First-principles data

With r2SCAN with independent particles and HSE06's gap, at 589 nm, we obtain for rhombohedral SnHf₂BaO₆ (space group R3m, rhombohedral) a birefringence at 589 nm, if that lies below the direct gap of 0.053 and a refractive index at 589 nm, if that lies below the direct gap of 2.21.